Computed values

We ran PET-OMAD-S (machine-learned potential) on Zr2CdZn6 [P6/mmm, No. 191] and found that its Hill shear modulus is 39.54 GPa, its Young's modulus (Voigt–Reuss–Hill average) is 103.2 GPa, its elastic tensor component C11 is 164.3 GPa, its elastic tensor component C12 is 63.13 GPa, its elastic tensor component C13 is 71.66 GPa and its elastic tensor component C33 is 89.69 GPa.
When Au2In3 [P-3m1] is calculated with MACE-MPA-0 (machine-learned potential), the Hill shear modulus is 6.95 GPa, the Young's modulus (Voigt–Reuss–Hill average) is 19.85 GPa, the elastic tensor component C11 is 64.56 GPa, the elastic tensor component C12 is 44.96 GPa, the elastic tensor component C13 is 38.84 GPa and the elastic tensor component C33 is 46.32 GPa.